Crystal; Case; Functional; Rise of the Se (at 21.75 fs) [Å]; Rise of the Se (at 52.2 fs) [Å]; Rise of the Se (at 91.16 fs) [Å]; Rise of the Se (at 127.16 fs) [Å]; Rise of the Se (at 175.16 fs) [Å]; Rise of the Se (at 217.16 fs) [Å]
monolayer of WSe2; recoil ejection of Se from the surface, kick 50° from the outward normal at a random open azimuth to the Se atom, which has 3 Se-W bonds to the surface and is outermost, 1.51 nm² cell at 0 K, one trajectory after a recoil of 7.022 eV; r2SCAN molecular dynamics; 0.53; 1.05; 1.57; 2.01; 2.56; 3.01